DFT results

CHGNet 0.3.0 (machine-learned potential) run on monoclinic Be2MgO5Zn2 (Cm, No. 8), -3% (001) biaxial strain finished: volume = 9.7 Å³ per atom